DFT results

We ran DD-RSH-CAM on Rb3Ag3Sb2 (rubidium silver antimonide) in R-3m and found that its calculated lowest direct band-gap energy E_dir is 2.145 eV.